Calculated properties

compound & symmetry & method & remark & net magnetic moment [μB per atom] \\
\hline
TiCu₃P₂ & P3̄m1, no. 164 & r²SCAN+rVV10 & - & 0.00 \\
Sr2Y2O5 & Pnnm & r2SCAN meta-GGA & - & 0.00 \\
CuInO & P3, no. 143 & r2SCAN meta-GGA & - & 0.00 \\
TiMn₂ Laves phase & - & DFT (PBEsol) & - & 0.00 \\
SrLaTi₂O₅F & Pmc2₁, no. 26 & r2SCAN meta-GGA & - & 0.00 \\
YMgFeCo3 & R3m & r2SCAN meta-GGA & - & 1.08 \\
SrCuGaN₂ & P3m1, no. 156 & r2SCAN meta-GGA & - & 0.00 \\
Ge₂Sb₂Te₂Se₃ & P3̄m1, no. 164 & vdW-DF3-opt2 & - & 0.00 \\
BaSrCu₂S₃ & Pmmm, no. 47 & r2SCAN meta-GGA & - & 0.00 \\
BaLaSn₂N₃ & R3̄m, no. 166 & r2SCAN meta-GGA & - & 0.00 \\
V₂Mn₂Fe₂Si₅ & Ibam, no. 72 & r2SCAN meta-GGA & - & 0.00 \\
NbC₆ & P6/mmm, no. 191 & r2SCAN meta-GGA & the magnetic order is undecided & 0.12 \\